Simulation summary

Calculations on an In atom (neighbours O at 2.09, 2.12, 2.12, 2.21 and 2.51 Å; nearest metal Ga at 3.13 Å; 2.74 Å from the defect) at interstitial H (charge +1; as a hydroxyl; nearest metals Zn at 2.5 Å, In at 2.6 Å, In at 2.6 Å, In at 2.7 Å and Ga at 2.9 Å) in InGaZnO4 in a low-density amorphous state at 5.53 g/cm³ with HSE06 on r2SCAN geometries (remark: such values missed their lab check, which had only other elements; a learned potential made the glass; the sign means little, as η is near 1) yield a ¹¹⁵In quadrupolar coupling constant C_Q of -258 MHz and an electric field gradient asymmetry parameter of 0.95.